Computed values

Crystal & Case & Theory & TS distance between the Si and C atoms that become bonded [Å] & TS distance between the Si and H atoms that become bonded [Å] & TS bond length of the C–H bond that is cleaved [Å] & Lower bound on the size of the imaginary frequency along the reaction coordinate at the TS [cm-1] \\
\hline
otherwise H-covered 4H-SiC(0001) & reaction SiH2(g) + CH3* → CH2(SiH3)* (insertion in a surface bond) at a surface Si atom, a neighbouring Si bears H, 0.98 nm² cell & r2SCAN+rVV10 & 2.29 & 1.52 & 1.58 & 1192 \\